Computed values

When Mn at the Σ19 (331)[1-10] symmetric tilt grain boundary in fcc Cu (substituting for Cu, 3.59 solute atoms per nm²) is calculated with DFT-PBEsol, the Mn impurity moment is 3.35 μ_B.
We ran DFT (LDA) on Mn at the Σ7 (321)[-111] symmetric tilt grain boundary in bcc Mo (substituting for Mo, 1.08 solute atoms per nm²) (remark: the functionals differ on the solute's moment) and found that its Mn impurity moment is 0.00 μ_B.
We ran DFT-PBEsol on Mn on the Ni site at the (101) twin boundary in MnP-type NiSi (1.98 solute atoms per nm²) (remark: a lower structure may exist; the solute's site lies off the boundary plane) and found that its Mn impurity moment is 2.72 μ_B.
When Mn in fcc Ir (at the Σ3 (112)[1-10] STGB) (substituting for Ir, 2.76 solute atoms per nm²) is calculated with DFT (LDA), the Mn impurity moment is 2.37 μ_B.